Formula & Case & Theory & Remark & Result \\
\hline
amorphous Ga2O3 & O atom (bonded to 3 Ga; 3.96 Å from the defect) at an O vacancy (charge +2; the missing O was bonded to 3 Ga; nearest metals Ga at 2.0 Å, Ga at 2.2 Å, Ga at 2.6 Å, Ga at 3.1 Å and Ga at 3.4 Å) & LAK on r2SCAN geometries & such values missed their lab check; a learned potential made the glass & ¹⁷O quadrupolar coupling constant C_Q 4.84 MHz \\
uncovered (110) face of molybdenum & band of the Mo-F stretch of F bonded to Mo and W (one mode per cell) at the reacting site before the step WF4* → WF3* + F* (earlier: WF6 dissociates at its bond to F, then the fragment gives F to the face), simulation cell of 1.1 nm² & r2SCAN+rVV10 & - & mean length of the bonds involved in the stretch 2.156 Å; longitudinal interatomic force constant (Cartesian IFC) of the bond 5.5 eV/Å² \\